Computed values

Crystal; Space group; System; Theory; Remark; Defect formation energy [eV]
BaFeNiP₂; C2, No. 5; V_Ba[0] defect, vs. pure elements, 30 atoms/cell; GAM; doubtful: it includes the strain energy of another functional's geometry; 1.51
W₃RhB₃; Cmcm, No. 63; V_W[0] defect (15-fold site), vs. pure elements, 42 atoms/cell; HSE06 hybrid DFT; doubtful: it includes the strain energy of another functional's geometry; 2.96
YNbAsO; P4/nmm, No. 129; V_As[0] defect, vs. pure elements, 32 atoms/cell; AM05; doubtful: it includes the strain energy of another functional's geometry; 3.20
Y₂ZnSb₄; P4̄m2, No. 115; V_Sb[0] defect (site 2 of 3), vs. pure elements, 28 atoms/cell; r2SCAN meta-GGA; -; 0.83
AgTlS; Pnma, No. 62; Tlᵢ[0] defect, vs. pure elements, 24 atoms/cell; r²SCAN+SOC; doubtful: it includes the strain energy of another functional's geometry; 1.28
LiAgAl₂S₄; I4̄2m, No. 121; Al_Ag[0] defect, vs. pure elements, 40 atoms/cell; MACE-MPA-0 (machine-learned potential); -; 0.55
BeH₂; I4̄2d, No. 122; Hᵢ[0] defect, Be-rich limit, 48-atom supercell; DFT (PBEsol); -; 2.29
Ca₂Rh₃NiGa₄; P4̄m2, No. 115; V_Ga[0] defect (site 2 of 3), vs. pure elements, 30 atoms/cell; DFT (PBEsol); -; 2.06